Crystal  Symmetry  Case  Theory  Remark  Result  lab value
KCdP  P-6m2  -  PET-OMat-S (machine-learned potential)  -  elastic modulus C44 9.04 GPa; polycrystalline Poisson's ratio ν (Hill average) 0.248; aggregate compressional wave velocity V_P 3.863 km/s; transverse elastic wave velocity in the polycrystal 2.237 km/s; Debye temperature from elastic constants 240.0 K  -
Zn2SiO4-III  -  +4.5% shear strain between [001] and [010]  DD-RSH-CAM  -  calculated smallest direct gap 7.066 eV  unstrained Zn2SiO4 (willemite, R-3): band gap 5.4 eV
HfTiZnIn  P4mm  +1.2% biaxial strain in the (001) plane  DFT (r2SCAN)  -  electronic density of states near the Fermi level (within about 0.2 eV) 0.945 states/eV per atom; avg. Fermi velocity v_F 2.572 10⁵ m/s; total energy per atom referenced to zero strain 1.904 meV atom⁻¹; mean biaxial stress (tension positive) 1.173 GPa  -
trigonal HfZrPtSe6  P3m1  +1% biaxial strain in the (0001) plane, other dimensions held  r2SCAN+rVV10  without LO-TO splitting  highest optical phonon frequency at Γ 261 cm⁻¹  -
RuMo3C2N2  P-3m1  -  MACE-MPA-0 (machine-learned potential)  -  ΔE_f -0.04 eV/atom  -
LiBeP  R-3m  -  DFT (PBEsol)  -  bulk modulus B 68 GPa  -
cubic InSnCu4  F-43m  -  SCAN  doubtful: it includes the strain energy of another functional's geometry  ΔE_f 0.04 eV/atom  -
monoclinic Mg2Zn2SO3  Cm  -  DFT (PBEsol)  doubtful  mean electronic dielectric constant ε_∞ 4.501; directionally averaged long-wavelength refractive index 2.122  -
KNa2SbS2Se2  Fmm2  -  r2SCAN+D3(BJ)-ATM  -  highest zone-center phonon frequency of the computed cell 382.9 cm⁻¹  -
tetragonal Mg3Hg3Zn2O8  P4mm  -  DFT (PBEsol)  without LO-TO splitting  highest optical phonon frequency at Γ 556 cm⁻¹  -
orthorhombic TaW3Rh2  Cmmm  -  DFT (PBEsol)  without LO-TO splitting  highest optical phonon frequency at Γ 234 cm⁻¹  -
tetragonal RhCo4  I4/m  -  r2SCAN+rVV10  -  total magnetic moment per atom 1.71 μB/atom  -
rhombohedral VFeF6  R-3  -  DFT (PBEsol)  -  transverse elastic wave velocity in the polycrystal 2.842 km/s; Debye temperature from elastic constants 381.0 K  -
cubic Sc2NiZn  Fm-3m  -  BLYP  -  calculated band gap 0.00 eV  -
tetragonal La2Mn4AlGa3C2  I4mm  -  DFT (PBEsol)  -  calculated band gap 0.00 eV  -
rhombohedral ZrNbMoP3  R3  on the lattice of TaNbMoP3  PET-MAD-S 1.6 (machine-learned potential)  -  wavenumber of the lowest-lying optical phonon at the Brillouin zone centre (negative if imaginary) 182.6 cm⁻¹  -